Calculated properties

According to r2SCAN+SOC, electrons in Ba4PdO6 (R-3c) has a Seebeck coefficient S at room temperature and doping concentration 1e+18 cm⁻³ of -768 uV/K, a Seebeck coefficient S at room temperature and doping concentration 1e+19 cm⁻³ of -570 uV/K, a Seebeck coefficient S at room temperature and doping concentration 1e+20 cm⁻³ of -371 uV/K and a Seebeck coefficient S at room temperature and doping concentration 1e+21 cm⁻³ of -170 uV/K.

According to HSE06+SOC, electrons in the conduction band of weberite-type La₃TaO₇ has a Seebeck coefficient S at room temperature and doping concentration 1e+18 cm⁻³ of -614 uV/K, a Seebeck coefficient S at room temperature and doping concentration 1e+19 cm⁻³ of -417 uV/K, a Seebeck coefficient S at room temperature and doping concentration 1e+20 cm⁻³ of -229 uV/K and a Seebeck coefficient S at room temperature and doping concentration 1e+21 cm⁻³ of -60 uV/K.

At the r2SCAN+SOC level, mobile holes (h⁺) in cobalt arsenide sulfide (Pca2₁) (remark: The undoped crystal's own electrons and holes change the coefficient by 10 μV/K or more up to 10¹⁸ per cm³ at 900 K, and the second set's often at heavier doping and lower temperature too. Those values hang on the gap, and on giving electrons and holes the same relaxation time. r2SCAN usually makes a gap too narrow. HSE06 gives these bands a gap of 1.73 eV) shows a Seebeck coefficient S at room temperature and doping concentration 1e+18 cm⁻³ of 629 uV/K, a Seebeck coefficient S at room temperature and doping concentration 1e+19 cm⁻³ of 432 uV/K, a Seebeck coefficient S at room temperature and doping concentration 1e+20 cm⁻³ of 243 uV/K and a Seebeck coefficient S at room temperature and doping concentration 1e+21 cm⁻³ of 89 uV/K.

According to r2SCAN+SOC, mobile holes (h⁺) in α-BaZr(PO₄)₂ (C2/m) has a Seebeck coefficient S at room temperature and doping concentration 1e+18 cm⁻³ of 723 uV/K, a Seebeck coefficient S at room temperature and doping concentration 1e+19 cm⁻³ of 524 uV/K, a Seebeck coefficient S at room temperature and doping concentration 1e+20 cm⁻³ of 326 uV/K and a Seebeck coefficient S at room temperature and doping concentration 1e+21 cm⁻³ of 133 uV/K.

At the r2SCAN+SOC level, mobile holes (h⁺) in w-boron nitride shows a Seebeck coefficient S at room temperature and doping concentration 1e+18 cm⁻³ of 547 uV/K, a Seebeck coefficient S at room temperature and doping concentration 1e+19 cm⁻³ of 351 uV/K, a Seebeck coefficient S at room temperature and doping concentration 1e+20 cm⁻³ of 167 uV/K and a Seebeck coefficient S at room temperature and doping concentration 1e+21 cm⁻³ of 44 uV/K.

According to HSE06+SOC, mobile holes (h⁺) in Cu2 La1 O2 S2 Y1 (P4mm) has a Seebeck coefficient S at room temperature and doping concentration 1e+18 cm⁻³ of 590 uV/K, a Seebeck coefficient S at room temperature and doping concentration 1e+19 cm⁻³ of 392 uV/K, a Seebeck coefficient S at room temperature and doping concentration 1e+20 cm⁻³ of 204 uV/K and a Seebeck coefficient S at room temperature and doping concentration 1e+21 cm⁻³ of 66 uV/K.

At the r2SCAN+SOC level, electrons in the conduction band of silicon monotelluride (Cm) (remark: The undoped crystal's own electrons and holes change the coefficient by 10 μV/K or more up to 10¹⁸ per cm³ at 600 K and up to 10¹⁹ at 900 K, and the second set's often at heavier doping and lower temperature too. Those values hang on the gap, and on giving electrons and holes the same relaxation time. r2SCAN usually makes a gap too narrow. HSE06 gives these bands a gap of 0.92 eV) shows a Seebeck coefficient S at room temperature and doping concentration 1e+18 cm⁻³ of -485 uV/K, a Seebeck coefficient S at room temperature and doping concentration 1e+19 cm⁻³ of -297 uV/K, a Seebeck coefficient S at room temperature and doping concentration 1e+20 cm⁻³ of -149 uV/K and a Seebeck coefficient S at room temperature and doping concentration 1e+21 cm⁻³ of -42 uV/K.

At the r2SCAN+SOC level, mobile holes (h⁺) in ilmenite-type zinc metagermanate shows a Seebeck coefficient S at room temperature and doping concentration 1e+18 cm⁻³ of 797 uV/K, a Seebeck coefficient S at room temperature and doping concentration 1e+19 cm⁻³ of 599 uV/K, a Seebeck coefficient S at room temperature and doping concentration 1e+20 cm⁻³ of 402 uV/K and a Seebeck coefficient S at room temperature and doping concentration 1e+21 cm⁻³ of 213 uV/K.

According to HSE06+SOC, mobile holes (h⁺) in NaClO₄·2H₂O (P1̄) (remark: The holes are so heavy that they may hop rather than move in bands, which the calculation assumes) has a Seebeck coefficient S at room temperature and doping concentration 1e+18 cm⁻³ of 782 uV/K, a Seebeck coefficient S at room temperature and doping concentration 1e+19 cm⁻³ of 584 uV/K, a Seebeck coefficient S at room temperature and doping concentration 1e+20 cm⁻³ of 386 uV/K and a Seebeck coefficient S at room temperature and doping concentration 1e+21 cm⁻³ of 191 uV/K.

At the r2SCAN+SOC level, electrons in the conduction band of I4 In1 Li1 O12 (P1̄) shows a Seebeck coefficient S at room temperature and doping concentration 1e+18 cm⁻³ of -574 uV/K, a Seebeck coefficient S at room temperature and doping concentration 1e+19 cm⁻³ of -376 uV/K, a Seebeck coefficient S at room temperature and doping concentration 1e+20 cm⁻³ of -188 uV/K and a Seebeck coefficient S at room temperature and doping concentration 1e+21 cm⁻³ of -50 uV/K.

According to HSE06+SOC, mobile holes (h⁺) in Be1 Se2 Zn1 (Pmn2₁) has a Seebeck coefficient S at room temperature and doping concentration 1e+18 cm⁻³ of 435 uV/K, a Seebeck coefficient S at room temperature and doping concentration 1e+19 cm⁻³ of 244 uV/K, a Seebeck coefficient S at room temperature and doping concentration 1e+20 cm⁻³ of 95 uV/K and a Seebeck coefficient S at room temperature and doping concentration 1e+21 cm⁻³ of 37 uV/K.

According to r2SCAN+SOC, holes in BeP2 (P21/c) has a Seebeck coefficient S at room temperature and doping concentration 1e+18 cm⁻³ of 515 uV/K, a Seebeck coefficient S at room temperature and doping concentration 1e+19 cm⁻³ of 318 uV/K, a Seebeck coefficient S at room temperature and doping concentration 1e+20 cm⁻³ of 134 uV/K and a Seebeck coefficient S at room temperature and doping concentration 1e+21 cm⁻³ of 30 uV/K.